## Ag2MgAsS4 (I-4)
r2SCAN results
B0: 56 GPa

## alpha-germanium telluride (R3m)
rev-vdW-DF2, Reuss's bound, as under hydrostatic pressure results
B0: 34 GPa
measured: bulk modulus = 49.9 GPa